Calculated properties

[r2SCAN+U] LaVO3 (space group No. 74): O 2p electron count per atom (filled states) = 4.9, centroid of the occupied O 2p PDOS (E_VBM = 0) = -4.23 eV
[r2SCAN+rVV10] C2H12N6O6S2Zn (space group No. 43): Zn 3d electron count per atom (filled states) = 9.9, centroid of the occupied Zn 3d PDOS (E_VBM = 0) = -4.73 eV, C 2p electron count per atom (filled states) = 1.8, centroid of the occupied C 2p PDOS (E_VBM = 0) = -6.39 eV, O 2p electron count per atom (filled states) = 5.0, centroid of the occupied O 2p PDOS (E_VBM = 0) = -3.32 eV